First-principles data

With LDA, we obtain for neutral Cu on the Pd site in rhombohedral In4CuPd2 in R-3m (28-atom cell, from the pure elements) (remark: doubtful: it includes the strain energy of another functional's geometry) a formation energy of 1.15 eV. When undoped GeO2 (hexagonal, quartz type, P3121) is measured, the band gap is 6.6 eV. With PBEsol, we obtain for W substituting for Ge in α-quartz GeO2 in P3121 (1 in 9) (remark: doubtful: the moment doesn't fit the electron count, so bands are partly filled on this k-mesh) a theoretical width of the largest electronic gap close to EF of 3.145 eV and a theoretical energy of the lowest unoccupied state relative to the highest occupied state of 0.000 eV. With HISS, we obtain for a neutral Si vacancy defect (site 10 of 13) in monoclinic Ge2Si13C in Cm (32-atom cell) (remark: doubtful: a label or description may not fit the structure that was computed) a density of states N(E) averaged over approximately EF ± 0.4 eV of 0.131 states/eV per atom. With r²SCAN, we obtain for neutral Rh on the Mg site in cubic AlRhZrMg in F-43m (32-atom cell) a mean radial shift ⟨Δr⟩ of the defect's first neighbours (negative if inward) of -0.060 angstrom and a largest host-atom relaxation distance of 0.065 angstrom. With MACE-MPA-0 (machine-learned potential), we obtain for a Ge substitutional on In (site 3 of 3) in tetragonal GaIn3As4 in P-4m2 (1 in 12) a substitutional energy of 1.00 eV. With PBEsol, we obtain for the mitrofanovite Pt3Te4(11-20) surface (4.0 Å film) a density of states N(E) averaged over approximately EF ± 0.2 eV of 0.734 states/eV per atom. With LDA, we obtain for a S substitutional on P (site 2 of 4) in monoclinic Ga4NP2As in Cm (1 in 12) a theoretical energy of the lowest unoccupied state relative to the highest occupied state of 0.000 eV. Calculations on neutral Co on the Zn site in rhombohedral Ga2ZnCoSc4 in R-3m (32-atom cell) with r²SCAN yield a density of states N(E) averaged over approximately EF ± 0.4 eV of 0.436 states/eV per atom, a spin polarization ratio near the Fermi energy of -0.48 %, a net μ_spin per cell of 4.14 μ_B and a max. atomic spin moment ms of 1.707 μ_B. With r²SCAN, we obtain for a neutral Ru vacancy defect (14-fold site) in orthorhombic Ru6GeSi5 in Pmmm (24-atom cell) a mean radial shift ⟨Δr⟩ of the defect's first neighbours (negative if inward) of -0.030 angstrom and a largest host-atom relaxation distance of 0.103 angstrom. With AM05, we obtain for monoclinic Sc3La3As2S in Cm (remark: doubtful: it includes the strain energy of another functional's geometry) an alloy formation enthalpy from the C2/m parent compounds Sc6As2S and La6As2S of 41.55 meV/atom. Calculations on the tetragonal In4Rh(001) surface in P4/mmm (12.0 Å film) with r²SCAN yield a specific surface energy of 0.61 J/m^2. With r²SCAN, we obtain for a neutral H interstitial in NiCu in R-3m (36-atom cell) a density of states N(E) averaged over approximately EF ± 0.4 eV of 0.797 states/eV per atom, a spin polarization ratio near the Fermi energy of -59.39 %, a net μ_spin per cell of 10.33 μ_B and a max. atomic spin moment ms of 0.679 μ_B.